Calculated properties

rhombohedral BiFeO6RuTi (R3) by SevenNet-l3i5 (machine-learned potential) -> bulk modulus 135 GPa
Lu2Fe3NiB4C2 (C222) by PET-OMat-S (machine-learned potential) -> bulk modulus 180 GPa
monoclinic AlIn5N2Sb4 (Pm) by PET-OMAD-S (machine-learned potential) -> bulk modulus 56 GPa
monoclinic BiCu4P3S4 (Pm) by PET-MAD-S 1.6 (machine-learned potential) -> bulk modulus 72 GPa
PdNi3Si4 (Pm) by MACE-MPA-0 (machine-learned potential) -> bulk modulus 159 GPa
rhombohedral ordered AlP0.75As0.25 (R3m) by DFT-PBE -> bulk modulus 79 GPa
Si8GeC5Sn2 (Cm) by MACE-MPA-0 (machine-learned potential) -> bulk modulus 87 GPa
monoclinic zirconium trisulfide (P21/m) by PET-MAD-S 1.6+D3(BJ) (machine-learned potential) -> bulk modulus 38 GPa
monoclinic Al2As3GaInSb (Cm) by MACE-MPA-0 (machine-learned potential) -> bulk modulus 59 GPa
tetragonal Ge4Pt (P4/nbm) by PET-MAD-S 1.6 (machine-learned potential) -> bulk modulus 81 GPa
InGaPAs (Pmn21) by SevenNet-0 (machine-learned potential) -> bulk modulus 56 GPa
In3P2As (I-4m2) by SevenNet-l3i5 (machine-learned potential) -> bulk modulus 55 GPa